When BaCaPt (Pnma, no. 62) (species: O2) is calculated with DFT (r2SCAN), the exothermicity of the O2 uptake reaction is 12.19 eV per molecule and the relative mass taken up as O2 in the first step is 1.1 %.
When Pt2TlBi3 (Pm) is calculated with DFT (r2SCAN), the average volume per atom is 27 Å³ per atom.
When ZrTa2C2 (R-3m, no. 166) is calculated with phonons alone in PBEsol, at 300 K, the electron mean free path λ (300 K) is 16.3 nm.
When ScBeSi (P6_3/mmc, no. 194) is calculated with DFT (r2SCAN), the average volume per atom is 15 Å³ per atom.
When BiPtTe (P2_13, no. 198) is calculated with r2SCAN+rVV10, the net magnetization is 0.0 μ_B/atom.
When BiNi3Se6 (R-3, no. 148) is calculated with DFT (r2SCAN), the calculated density is 6.23 g cm⁻³, the energy above the convex hull of competing phases is 103 meV per atom, the cohesive energy per atom is 3.41 eV atom⁻¹ and the total DOS at the Fermi energy is 0.48 per eV per atom.
We ran r2SCAN, an upper bound on Li3CuBr3Cl (P3m1, no. 156) and found that its stabilisation energy of the polar phase relative to the non-polar reference is 34.4 meV per atom and its polarization switching barrier is 34.4 meV per atom.
We ran hybrid DFT (HSE06) on Ba3AsN (P6_3/mmc, no. 194) and found that its calculated Eg (direct) is 1.53 eV and its calculated density is 5.44 g cm⁻³.
When caesium hexachloromolybdate(IV) (I4/mmm, no. 139) is calculated with r2SCAN+rVV10, the calculated density is 3.61 g cm⁻³, the energy above the convex hull of competing phases is -69 meV per atom and the cohesive energy per atom is 3.55 eV atom⁻¹.
When iridium tribromide (R-3, no. 148) is calculated with hybrid DFT (HSE06), the calculated Eg (direct) is 2.98 eV and the calculated band gap with SOC is 2.80 eV.
When Ba3In2N4 (Pnna) is calculated with DFT (r2SCAN), the calculated density is 6.26 g cm⁻³, the energy above the convex hull of competing phases is 204 meV per atom and the cohesive energy per atom is 3.81 eV atom⁻¹.
When CsMgSb (P6_3/mmc, no. 194) is calculated with r2SCAN+rVV10, the calculated density is 3.83 g cm⁻³, the energy above the convex hull of competing phases is 135 meV per atom and the cohesive energy per atom is 2.42 eV atom⁻¹.
We ran rev-vdW-DF2 on CsInTiCl6 (F-43m, no. 216) and found that its average volume per atom is 34 Å³ per atom.
When BaAlSiH (P-3m1, no. 164) is calculated with r2SCAN+D3, the formation enthalpy is -0.5 eV atom⁻¹.
We ran DFT (r2SCAN) on Cs2Rh2AuBi2 (I4/mmm) and found that its average volume per atom is 32 Å³ per atom.
We ran DFT (r2SCAN) on Ti14OsSb (Pm-3m, no. 221) and found that its max. atomic moment is 1.28 μ_B, its magnetization is 0.09 T and its unsigned degree of spin polarisation at EF is 8 %.
We ran DFT (r2SCAN) on CaBe2Ge2 (P-3m1, no. 164) and found that its formation enthalpy is -0.1 eV atom⁻¹.
Measurements on YSi2 (I41/amd) find a density of 4.39 g/cm³ (tetragonal, theoretical density). We ran DFT (PBEsol) on ThSi2-type yttrium disilicide (I4_1/amd, no. 141) and found that its calculated density is 4.30 g cm⁻³ and its total DOS at the Fermi energy is 0.45 per eV per atom.
We ran DFT (r2SCAN) on the zinc-blende boron nitride(331) surface (remark: may be polar) and found that its surface energy is 4.0 J/m^2.
When MoAlSi (Fdd2, no. 43) is calculated with DFT (PBEsol), the minimum eigenvalue of the electron-phonon resistivity tensor ρe-ph at 300 K is 26.37 μΩ·cm, the resistivity anisotropy ρ_max/ρ_min is 1.53, the resistivity due to phonon scattering at 77 K, calculated with Ziman's formula is 3.16 μΩ·cm, the phonon-limited (1/ρ)(dρ/dT) at T = 300 K is 0.40 % per K, the electron momentum relaxation time at 300 K (Drude model) is 13.8 fs and the unscreened plasma energy ħω_p calculated with the PBEsol functional is 3.36 eV.
We ran DFT (r2SCAN) on BaTaVO6 (Pc) (remark: without LO-TO splitting) and found that its highest Γ-point phonon frequency is 876 1/cm.
When RuRhSb2 (P2_1/c, no. 14) (no spin) is calculated with DFT (r2SCAN), the calculated density is 10.03 g cm⁻³, the cohesive energy per atom is 4.58 eV atom⁻¹ and the total DOS at the Fermi energy is 0.152 per eV per atom.
We ran PBEsol, at 300 K with vibrations on Ti2ZnC MAX phase and found that its finite-temperature volume V at 300 K (DFT-PBEsol, vibrations included) is 13.55 Å³ per atom.
When LaThO2(IO4) (Pc, no. 7) is calculated with r2SCAN+D4, the calculated density is 7.36 g cm⁻³.